DFT results

Q: What does transition-state theory on optB88-vdW//r2SCAN+rVV10 give for the reaction C4H9S* → C4H8 + S* + H* at a full inhibitor layer of butanethiol (bound by BuSH + OH* → C4H9S* + H2O; 3.8 per nm²) on (-111) facet of monoclinic HfO2 bearing 2.3 terminal and 2.3 bridging hydroxyl (OH) groups per square nanometer (1.31 nm² supercell) (remark: r2SCAN+rVV10 missed its lab check on layers' densities and losses; the loss may only thin the layer; with estimated vibrations)?
A: The log10 of the net turnover frequency in s⁻¹ at 150 °C, neglecting competing reactions is -16.8, the log10 of the net turnover frequency in s⁻¹ at 250 °C, neglecting competing reactions is -11.1, the log10 of the net turnover frequency in s⁻¹ at 350 °C, neglecting competing reactions is -7.2 and the log10 of the net turnover frequency in s⁻¹ at 450 °C, neglecting competing reactions is -4.3.

Task: estimate the transition-state theory on r2SCAN+rVV10 result for the reaction [C5H7O2]* + Ru(tmm)(CO)3 → [C5H7O2]Ru(tmm)(CO)2* + CO (Ru(tmm)(CO)3 = tricarbonyl(trimethylenemethane)ruthenium) at a full inhibitor layer of acetylacetone (enol) (bound by Hacac → C5H7O2* + ½ H2; 2.7 per nm²) on clean copper (111) surface (supercell area 1.48 nm², p_gas = 10 Pa) (remark: not checked against measurements; from a constrained structure, not a true saddle; the final products' energy is unknown; with estimated vibrations).
Answer: log10 of the net turnover frequency in s⁻¹ at 150 °C, neglecting competing reactions -21.9, log10 of the net turnover frequency in s⁻¹ at 250 °C, neglecting competing reactions -17.9 and log10 of the net turnover frequency in s⁻¹ at 350 °C, neglecting competing reactions -15.2

Q: What does transition-state theory on r2SCAN+rVV10 give for the reaction Ta(NtBu)(NMe2)3 → C10H26N4Ta* + H* (by C-H scission; Ta(NtBu)(NMe2)3 = (tert-butylimido)tris(dimethylamido)tantalum) at a full inhibitor layer of butanethiol (bound by BuSH → C4H9S* + ½ H2; 5.9 per nm²), less one molecule per cell, on clean molybdenum (110) surface (supercell area 1.54 nm², p_gas = 10 Pa) (remark: not checked against measurements; from a constrained structure, not a true saddle; its electronic state is in doubt; the final products' energy is unknown; with estimated vibrations)?
A: The log10 of the net turnover frequency in s⁻¹ at 150 °C, neglecting competing reactions is -36.4, the log10 of the net turnover frequency in s⁻¹ at 250 °C, neglecting competing reactions is -30.7 and the log10 of the net turnover frequency in s⁻¹ at 350 °C, neglecting competing reactions is -26.7.

Task: estimate the transition-state theory on optB88-vdW//r2SCAN+rVV10 result for the reaction SiH(NMe2)3 → Si(NMe2)3* + H* (SiH(NMe2)3 = tris(dimethylamino)silane) at a full inhibitor layer of aniline (bound by aniline → C6H6N* + ½ H2; 2.7 per nm²), less one molecule per cell, on clean tungsten (110) surface (supercell area 1.48 nm², p_gas = 10 Pa) (remark: not checked against measurements; assumes that the H is carried off; with estimated vibrations).
Answer: log10 of the net turnover frequency in s⁻¹ at 150 °C, neglecting competing reactions 1.5, log10 of the net turnover frequency in s⁻¹ at 250 °C, neglecting competing reactions 0.4 and log10 of the net turnover frequency in s⁻¹ at 350 °C, neglecting competing reactions -0.3

Q: What does transition-state theory on optB88-vdW//r2SCAN+rVV10 give for the reaction C12H28NSi* → CH2* + C11H26NSi* at a full inhibitor layer of (dimethylamino)dimethyl(octyl)silane (bound by SiMe2(nOct)(NMe2) → SiC12H28N* + ½ H2; 1.9 per nm²) on bare Ru(0001) (1.57 nm² cell) (remark: r2SCAN+rVV10 missed its lab check on layers' densities and losses; faster ways of decomposing weren't searched; some of the layer's molecules broke further as it was packed; the product can fall back, so it assumes a further step that takes 1 s; the products may lie far above their lowest places; the reference surface relaxed to a lower form; with estimated vibrations)?
A: The log10 of the net turnover frequency in s⁻¹ at 150 °C, neglecting competing reactions is -0.7, the log10 of the net turnover frequency in s⁻¹ at 250 °C, neglecting competing reactions is -0.7, the log10 of the net turnover frequency in s⁻¹ at 350 °C, neglecting competing reactions is -0.6 and the log10 of the net turnover frequency in s⁻¹ at 450 °C, neglecting competing reactions is -0.6.

Q: What does transition-state theory on optB88-vdW//r2SCAN+rVV10 give for the reaction Ru(cymene)(chd) → Ru(chd)* + cymene* (Ru(cymene)(chd) = (1,3-cyclohexadiene)(p-cymene)ruthenium) at a full inhibitor layer of acetylacetone (enol) (bound by Hacac → C5H7O2* + ½ H2; 3.4 per nm²), less one molecule per cell, on TiN (100), bare (supercell area 1.78 nm², p_gas = 10 Pa) (remark: not checked against measurements; from a constrained structure, not a true saddle; its electronic state is in doubt; the final products' energy is unknown; with estimated vibrations)?
A: The log10 of the net turnover frequency in s⁻¹ at 150 °C, neglecting competing reactions is -54.8, the log10 of the net turnover frequency in s⁻¹ at 250 °C, neglecting competing reactions is -44.8 and the log10 of the net turnover frequency in s⁻¹ at 350 °C, neglecting competing reactions is -38.0.

Task: estimate the transition-state theory on ωB97M-V//r2SCAN+rVV10 result for the reaction Mo(C6H6)(C6H6·H)* + H2 → MoH(C6H6)* + C6H6·H2 on methylated amorphous SiO2 (a model of SiOCH), with 2.8 Si-CH3 and 1.4 OH per nm², carrying the product of O-H* + Mo(C6H6)2 → O-Mo(C6H6)(C6H6·H)* (supercell area 1.45 nm², p_gas = 10 Pa) (remark: not checked against measurements; a lower path may exist; one patch of a glass that a learned potential made; the slab may have a lower form; with estimated vibrations).
Answer: log10 of the net turnover frequency in s⁻¹ at 150 °C, neglecting competing reactions -11.1, log10 of the net turnover frequency in s⁻¹ at 250 °C, neglecting competing reactions -8.5, log10 of the net turnover frequency in s⁻¹ at 350 °C, neglecting competing reactions -6.8 and log10 of the net turnover frequency in s⁻¹ at 450 °C, neglecting competing reactions -5.5

Q: What does transition-state theory on optB88-vdW//r2SCAN+rVV10 give for the reaction O-H* + Mo(NMe2)4 → O-Mo(NMe2)3* + HNMe2 (Mo(NMe2)4 = tetrakis(dimethylamido)molybdenum) on disordered RuO2 layer on Ru(0001), with 3.8 OH per nm² (a model of ruthenium's native oxide) (1.57 nm² cell, gas at 10 Pa) (remark: r2SCAN+rVV10 missed its lab check on sticking probabilities; a lower path may exist; includes a change of the surface's moments; includes a rearrangement of the surface; its electronic state is in doubt; one patch of a glass that a learned potential made)?
A: The log10 of the net turnover frequency in s⁻¹ at 150 °C, neglecting competing reactions is 4.2, the log10 of the net turnover frequency in s⁻¹ at 250 °C, neglecting competing reactions is 4.1, the log10 of the net turnover frequency in s⁻¹ at 350 °C, neglecting competing reactions is 4.1 and the log10 of the net turnover frequency in s⁻¹ at 450 °C, neglecting competing reactions is 4.1.

Q: What does transition-state theory on r2SCAN+rVV10 give for the reaction Ru(CO)3(tmm·H)* + H2 → RuH(CO)3* + tmm·H2 on amorphous MoO3 with 4.1 OH per nm² (a model of molybdenum's native oxide), carrying the product of O-H* + Ru(tmm)(CO)3 → O-Ru(CO)3(tmm·H)* (1.46 nm² cell, gas at 10 Pa) (remark: not checked against measurements; one patch of a glass that a learned potential made)?
A: The log10 of the net turnover frequency in s⁻¹ at 150 °C, neglecting competing reactions is -11.2, the log10 of the net turnover frequency in s⁻¹ at 250 °C, neglecting competing reactions is -8.5, the log10 of the net turnover frequency in s⁻¹ at 350 °C, neglecting competing reactions is -6.7 and the log10 of the net turnover frequency in s⁻¹ at 450 °C, neglecting competing reactions is -5.4.

Task: estimate the transition-state theory on ωB97M-V//r2SCAN+rVV10 result for the reaction Ru(EtCp)* + H2 → RuH* + EtCpH on amorphous Ta2O5 surface with an OH density of 4.7 nm⁻² and chemisorbed O-Ru(EtCp)* formed when Ru(EtCp)(dmpd) reacts at O-H* and releases Hdmpd (supercell area 1.27 nm², p_gas = 10 Pa) (remark: not checked against measurements; a bond of the adsorbed molecule is much longer than in the gas; a structure isn't fully relaxed; from a constrained structure, not a true saddle; one patch of a glass that a learned potential made; the precursor's own reaction is doubtful; the slab has a lower form; with estimated vibrations).
Answer: log10 of the net turnover frequency in s⁻¹ at 150 °C, neglecting competing reactions -39.0, log10 of the net turnover frequency in s⁻¹ at 250 °C, neglecting competing reactions -30.1, log10 of the net turnover frequency in s⁻¹ at 350 °C, neglecting competing reactions -24.0 and log10 of the net turnover frequency in s⁻¹ at 450 °C, neglecting competing reactions -19.7

Q: What does transition-state theory on HSE06-D3(BJ)//r2SCAN+rVV10 give for the reaction O-H* + TiCl4 → O-TiCl3* + HCl at a full inhibitor layer of acetylacetone (enol) (bound by Hacac + OH* → C5H7O2* + H2O; 2.0 per nm²) on amorphous TiO2 with 4.1×10¹⁴ OH/cm² (supercell area 1.46 nm², p_gas = 10 Pa) (remark: not checked against measurements; from a constrained structure, not a true saddle; one patch of a glass that a learned potential made; the products lie above the transition state; with estimated vibrations)?
A: The log10 of the net turnover frequency in s⁻¹ at 150 °C, neglecting competing reactions is 4.2, the log10 of the net turnover frequency in s⁻¹ at 250 °C, neglecting competing reactions is 4.2 and the log10 of the net turnover frequency in s⁻¹ at 350 °C, neglecting competing reactions is 4.2.

Task: estimate the transition-state theory on rev-vdW-DF2//r2SCAN+rVV10 result for the reaction N-H* + Ru(EtCp)2 → N-Ru(EtCp)* + EtCpH (Ru(EtCp)2 = bis(ethylcyclopentadienyl)ruthenium) on a-Si3N4 with 4.3 F/nm² and 4.3 NH/nm² (supercell area 1.16 nm², p_gas = 10 Pa) (remark: this method missed its lab check on sticking probabilities; crowded by its periodic images; its edge-sharing tetrahedra may be unusually reactive; one patch of a glass that a learned potential made; the product can fall back, so it assumes a further step that takes 1 s; the slab has a lower form).
Answer: log10 of the net turnover frequency in s⁻¹ at 150 °C, neglecting competing reactions -22.2, log10 of the net turnover frequency in s⁻¹ at 250 °C, neglecting competing reactions -17.2, log10 of the net turnover frequency in s⁻¹ at 350 °C, neglecting competing reactions -14.0 and log10 of the net turnover frequency in s⁻¹ at 450 °C, neglecting competing reactions -12.0